First-principles data

At the HSE06 on r2SCAN geometries level, an O atom (bonded to 2 Ga and 1 Zn; 3.76 Å from the defect) at interstitial H (charge -1; as a hydroxyl; nearest metals Zn at 2.5 Å, In at 2.7 Å, In at 2.7 Å, Ga at 2.9 Å and Ga at 3.6 Å) in a-InGaZnO4 at a low density of 4.75 g/cm³ (remark: such values missed their lab check; a learned potential made the glass; it may ionize in a larger cell; metals trap two of the electrons, and in HSE06 such forms are almost never as stable as charge +1) shows a C_Q (e²qQ/h) of ¹⁷O of -4.66 MHz.

According to LAK on r2SCAN geometries, an O atom (bonded to 2 In and 1 Ga; 3.65 Å from the defect) at an O vacancy (charge +2; the missing O was bonded to 3 In; nearest metals In at 1.7 Å, In at 2.3 Å, In at 2.4 Å, In at 3.1 Å and In at 3.3 Å) in a-InGaZnO (In:Ga:Zn = 10:1:1) (remark: such values missed their lab check; a learned potential made the glass; includes a lasting rearrangement of the glass; the sign means little, as η is near 1) has a C_Q (e²qQ/h) of ¹⁷O of 4.44 MHz.

At the DFT (r2SCAN) level, an O atom (bonded to 2 In and 1 Ga; 2.55 Å from the defect) at interstitial H (charge -1; as a hydroxyl; nearest metals In at 2.6 Å, Ga at 2.8 Å, Ga at 2.8 Å, In at 2.9 Å and Ga at 3.0 Å) in amorphous In-Ga oxide (In:Ga = 3:1) (remark: such values missed their lab check; a learned potential made the glass; it may ionize in a larger cell; metals trap two of the electrons, and in HSE06 such forms are almost never as stable as charge +1) shows a C_Q (e²qQ/h) of ¹⁷O of -1.39 MHz and a ηQ of 0.38.

According to DFT (r2SCAN), an O atom (bonded to 1 In and 2 Ga; 3.47 Å from the defect) at an O vacancy holding one H (charge -1; as H on metal; the missing O was bonded to 1 In, 1 Ga and 1 Zn; nearest metals In at 2.2 Å, In at 2.6 Å, Ga at 3.3 Å, Zn at 3.6 Å and Ga at 3.8 Å) in a-InGaZnO (In:Ga:Zn = 2:1:1) (remark: such values missed their lab check; a learned potential made the glass; it may ionize in a larger cell; metals trap two of the electrons, and in HSE06 such forms are almost never as stable as charge +1; includes a lasting rearrangement of the glass) has a C_Q (e²qQ/h) of ¹⁷O of 5.95 MHz and a ηQ of 0.59.

At the LAK on r2SCAN geometries level, an O atom (neighbours Ga at 1.84 Å (which has 4 O), Zn at 1.95 Å (4 O), Ga at 1.96 Å (5 O); 2.96 Å from the defect) at an O vacancy (charge 0; the missing O was bonded to 1 In, 1 Ga and 2 Zn; nearest metals In at 1.4 Å, Zn at 1.8 Å, Zn at 2.6 Å, Ga at 3.0 Å and Ga at 3.6 Å) in a-InGaZnO (In:Ga:Zn = 3:1:2) (remark: such values missed their lab check; a learned potential made the glass) shows a C_Q (e²qQ/h) of ¹⁷O of 5.73 MHz and a ηQ of 0.56.

According to DFT (r2SCAN), an O atom (bonded to 2 In and 2 Zn; 3.60 Å from the defect) at an O vacancy (charge 0; the missing O was bonded to 2 In and 2 Zn; nearest metals Zn at 1.7 Å, In at 1.8 Å, In at 2.1 Å, Zn at 2.9 Å and Zn at 3.5 Å) in amorphous In-Zn oxide (In:Zn = 1:2) (remark: such values missed their lab check; a learned potential made the glass; it may ionize in a larger cell) has a C_Q (e²qQ/h) of ¹⁷O of 2.49 MHz and a ηQ of 0.83.

At the LAK on r2SCAN geometries level, an O atom (bonded to 3 In and 1 Zn; 3.81 Å from the defect) at interstitial H (charge +1; as a hydroxyl; nearest metals Zn at 2.2 Å, Ga at 2.5 Å, In at 2.7 Å, In at 2.7 Å and In at 2.7 Å) in a-InGaZnO (In:Ga:Zn = 5:1:3) (remark: such values missed their lab check; a learned potential made the glass; the structure isn't a minimum in HSE06) shows a C_Q (e²qQ/h) of ¹⁷O of -1.34 MHz.

According to r2SCAN with semicore states, an O atom (bonded to 2 In and 2 Zn at 1.95 to 2.22 Å) in amorphous In-Zn mixed oxide with a molar In-to-Zn ratio of 1:3 (defect-free, melt-quenched sample 1) (remark: such values missed their lab check; a learned potential made the glass) has a C_Q (e²qQ/h) of ¹⁷O of -1.77 MHz.